formula, symmetry, case, method, result
UCsO3I, Cmcm, temperature: 300, r2SCAN, four-phonon (4ph) share of scattering among the phonons responsible for heat transport at 300 K from the Peierls–Boltzmann equation in r2SCAN 18 %
ordered Rb0.75Na0.25Ge, Cmcm, temperature: 300, r2SCAN, four-phonon (4ph) share of scattering among the phonons responsible for heat transport at 300 K from the Peierls–Boltzmann equation in r2SCAN 16 %; phonon MFP at 50% of cumulative κL at 300 K from the Boltzmann transport equation with r2SCAN 2.6 nm
BaB2S4, P4/nbm, temperature: 300, r2SCAN, four-phonon (4ph) share of scattering among the phonons responsible for heat transport at 300 K from the Peierls–Boltzmann equation in r2SCAN 7 %; phonon MFP at 50% of cumulative κL at 300 K from the Boltzmann transport equation with r2SCAN 21.2 nm
NaCl-type sodium iodide, -, temperature: 300, r2SCAN+rVV10, four-phonon (4ph) share of scattering among the phonons responsible for heat transport at 300 K from the Peierls–Boltzmann equation in r2SCAN 32 %; phonon MFP at 50% of cumulative κL at 300 K from the Boltzmann transport equation with r2SCAN 19.7 nm
Ba3RhC3N3, P6_3/m, temperature: 300, r2SCAN, four-phonon (4ph) share of scattering among the phonons responsible for heat transport at 300 K from the Peierls–Boltzmann equation in r2SCAN 31 %; phonon MFP at 50% of cumulative κL at 300 K from the Boltzmann transport equation with r2SCAN 31.6 nm
Cs2U2O7, C2/m, temperature: 300, r2SCAN, four-phonon (4ph) share of scattering among the phonons responsible for heat transport at 300 K from the Peierls–Boltzmann equation in r2SCAN 22 %; phonon MFP at 50% of cumulative κL at 300 K from the Boltzmann transport equation with r2SCAN 2.8 nm
AlRhO3, R3m, "temperature: 300, grain: 20", r2SCAN, four-phonon (4ph) share of scattering among the phonons responsible for heat transport at 300 K from the Peierls–Boltzmann equation in r2SCAN 2 %; phonon MFP at 50% of cumulative κL at 300 K from the Boltzmann transport equation with r2SCAN 121.7 nm